Calculated properties

| formula | case | method | result |
|---|---|---|---|
| fourth transition state in the aqueous cleavage of the Si-O bond of SiF3-OGa(OH)2(H2O) (a cluster model of a silicate of Ga) by HF with H3O⁺ | 3 further explicit waters, etchant at 1 mol/L, its parts already together, associative path; at this point: Si-O breaks | ωB97M-V/SMD//B3LYP-D4 | Si-O WBO (bond to leaving group) 0.07; q_IAO(central Si) 2.04 e; IAO atomic charge on the departing O atom -0.91 e |
| first intermediate on the neutral-water route for aqueous cleavage of the Si–O bond of Si(OH)2F–OSiH3 (cluster model of SiO2) | 1 further explicit water, in pure water, associative path; at this point: adduct | ωB97M-V/SMD//B3LYP-D4 | Si-O WBO (bond to leaving group) 0.68; q_IAO(central Si) 1.93 e; IAO atomic charge on the departing O atom -1.03 e |
| second intermediate in the aqueous cleavage of the Si-O bond of Si(OH)3-OH by water (helped by NH3) | 3 further explicit waters, etchant at 1 mol/L, associative path; at this point: adduct | ωB97M-V/SMD//B3LYP-D4 | Si-O WBO (bond to leaving group) 0.55; q_IAO(central Si) 1.86 e; IAO atomic charge on the departing O atom -0.91 e |
| intermediate in the aqueous cleavage of the Si-O bond of Si(CH3)2(OH)-OSi(OH)3 (a cluster model of a low-k organosilicate) by HF2⁻ with NH4⁺ | 3 further explicit waters, etchant at 1 mol/L, its parts already together, associative path; at this point: adduct | ωB97M-V/SMD//B3LYP-D4 | Si-O WBO (bond to leaving group) 0.69; q_IAO(central Si) 1.69 e; IAO atomic charge on the departing O atom -1.00 e; Si–F Wiberg index for the newly created bond 0.36 |
| second reaction intermediate for cleaving the Si–O bond of Si(OSiH3)(OH)2–OH (a cluster representing SiO2) with HF2⁻ and NH4⁺ in water | 3 further explicit waters, etchant at 1 mol/L, its parts already together, associative path; at this point: adduct | ωB97M-V/SMD//B3LYP-D4 | Si-O WBO (bond to leaving group) 0.73; q_IAO(central Si) 1.92 e; IAO atomic charge on the departing O atom -0.92 e; Si–F Wiberg index for the newly created bond 0.50 |
| TS1 for Si–O cleavage by H3PO4 in the SiO2 cluster model Si(OH)2F-OSi(OH)3 in aqueous solution | 1 further explicit water, etchant at 1 mol/L, associative path; at this point: Si-O forms | ωB97M-V/SMD//B3LYP-D4 | Si-O WBO (bond to leaving group) 0.68; q_IAO(central Si) 1.96 e; IAO atomic charge on the departing O atom -1.02 e; Wiberg bond order (WBO) of the forming silicon–oxygen bond 0.29 |
| second transition state in the aqueous cleavage of the Si-O bond of SiF3-OTi(OH)3 (a cluster model of a silicate of Ti) by HF2⁻ | 3 further explicit waters, etchant at 1 mol/L, associative path; at this point: Si-F forms | ωB97M-V/SMD//B3LYP-D4 | Si-O WBO (bond to leaving group) 0.64; q_IAO(central Si) 2.02 e; IAO atomic charge on the departing O atom -0.80 e; Wiberg bond order (WBO) of the forming silicon–fluorine bond 0.08 |
| first intermediate in the aqueous cleavage of the Si-O bond of Si(OH)F2-OSi(OH)3 (a cluster model of SiO2) by two HF | 3 further explicit waters, etchant at 1 mol/L, its parts already together, associative path; at this point: adduct | ωB97M-V/SMD//B3LYP-D4 | Si-O WBO (bond to leaving group) 0.67; q_IAO(central Si) 2.01 e; IAO atomic charge on the departing O atom -1.02 e |